Simulation summary

When solid La(C5HMe4)3 (C5HMe4 has SMILES Cc1c(C)c(C)[cH-]c1C) (molecular crystal, space group R-3, 2 formula units per primitive cell, hypothetical packing copied from the Ce analogue) is calculated with rev-vdW-DF2, the mass density is 1.442 g/cm³, the lattice constant a is 15.625 Å, the lattice constant c is 16.417 Å and the lowest optical phonon frequency at Γ is 30 cm⁻¹.
When an ordered monolayer of the sulfonic acid C10H5F17O3S (R-SO3H → RSO3* + ½ H2, R = 1H,1H,2H,2H-perfluorodecyl) on Mo(110) (clean surface) (2.86 molecules per nm², 1 per cell) is calculated with optB88-vdW on rev-vdW-DF2 geometries (remark: not checked against measurements), the monolayer formation energy per molecule from the uncoated substrate and the vapor (negative values favorable) is -3.67 eV.